triclinic Zn2Cd4S5Se [#1] by SG4 => volume 23.3 A^3/atom
tetragonal niobium nitride (NbN) [#109] by LAK (remark: doubtful: it includes the strain energy of another functional's geometry) => E_f -1.24 eV per atom [experiment: NbN (phase not stated): formation enthalpy -59 kcal/mol (298 K)]
Sr2Ni2As2N [C2/m], Sn substituting for As, 1 in 8 by HSE06 => energy of substitution 0.70 eV
Ti2TaRh3 [P4/mmm], (110) surface, 8.2 Å film by r2SCAN => specific surface energy 2.18 J/m²